Computed values

- a-C:H with 36 at.% H (modeled as C₉₆H₅₄), one HCl molecule, at one cell's bottleneck, in a ring of 25 C atoms, centred 1.47 Å from the nearest atom of the undisturbed glass, closest contact H to H 1.94 Å: transition-state theory on r2SCAN+rVV10 (remark: not checked against measurements; the glass is a bond-switching model; may hold only below about 10^4 Pa; for the intact gas, which may also react with the glass; uncertain by an order of magnitude or more; a real film may be far more permeable) log10 of the permeability in mol/(m s Pa) (that cell's, dilute gas, 25 °C) -53.4
- amorphous SiO₂ (low density), one NH3 molecule: transition-state theory on PBE0-D3(BJ) on r2SCAN+rVV10 geometries (remark: not checked against measurements; the glass is a bond-switching model; may hold only below about 10^2 Pa; uncertain by an order of magnitude or more; a real film may be far more permeable; in some cells the top is approximate, as no saddle converged, or what the saddle joins is unconfirmed, or a lower path may be missing, or one of the path's saddles is unconfirmed, so the barrier may be too low) log10 of the permeability in mol/(m s Pa) (dilute gas, 25 °C, median over 5 cells) -13.2
- carbon-doped oxide (SiCOH) with two CH3 for every three Si (amorphous Si₂₇C₁₈O₄₅H₅₄ model), one Cl2 molecule, at one cell's bottleneck, centred 1.81 Å from the nearest atom of the undisturbed glass, closest contact Cl to H 2.61 Å: transition-state theory on r2SCAN+rVV10 (remark: not checked against measurements; the glass is a bond-switching model; for the intact gas, which may also react with the glass; a lower path may be missing; the top is approximate, as no saddle converged; uncertain by an order of magnitude or more; a real film may be far more permeable) log10 of the permeability in mol/(m s Pa) (that cell's, dilute gas, 200 °C) -22.9, log10 of the permeability in mol/(m s Pa) (that cell's, dilute gas, 400 °C) -20.6
- amorphous Si₄O₅N₂ network, one H2O molecule, at one cell's bottleneck, in a ring of 9 Si, 2 N and 7 O atoms, centred 2.12 Å from the nearest atom of the undisturbed glass, closest contact O to Si 2.03 Å: transition-state theory on r2SCAN+rVV10 (remark: not checked against measurements; a learned potential made the glass; for the intact gas, which may also react with the glass; a lower path may be missing; the top is approximate, as no saddle converged; uncertain by an order of magnitude or more; a real film may be far more permeable) log10 of the permeability in mol/(m s Pa) (that cell's, dilute gas, 200 °C) -17.4, log10 of the permeability in mol/(m s Pa) (that cell's, dilute gas, 400 °C) -16.9, log10 of the permeability in mol/(m s Pa) (that cell's, dilute gas, 900 °C) -16.2